Simulation summary

r²SCAN with spin-orbit coupling, by independent particles and with the shift to G0W0's gap, at 589 nm run on Al2TeSe (R3m), gap: G0W0, wavelength: 589, thickness: 500 finished: refractive index at 589 nm, if that lies below the direct gap with spin-orbit coupling = 2.71, birefringence at 589 nm, if that lies below the direct gap with spin-orbit coupling = 0.138